At the r2SCAN+rVV10 level, a substitutional antimony impurity at the sulfur site (next to 6 Sr) in PbSr4S5 (No. 139) (sublattice concentration 1/25) shows a net μ_spin per cell of 1 μB and a largest single-site spin moment (m_max) of 0.505 μB.